Simulation summary

Calculations on the surface reaction RuO3(OH)(ads) + H(ads) → RuO3(ads) + H2O(ads) on Ru(10-11) with harmonic transition-state theory on RPBE//rev-vdW-DF2 (remark: a bond is so stretched that an adsorbate may be little more than its pieces; the saddle is only one stage's, and another may be higher; the barrier may be far too high, as the path may not begin at the reactant's lowest pose; the path may not begin at the reactant's pose; DFT didn't follow the whole path) yield a log10 of the forward reaction rate per site in s⁻¹ at unit coverages and 200 °C of 1.0, a log10 of the forward reaction rate per site in s⁻¹ at unit coverages and 300 °C of 3.1 and a log10 of the forward reaction rate per site in s⁻¹ at unit coverages and 400 °C of 4.6.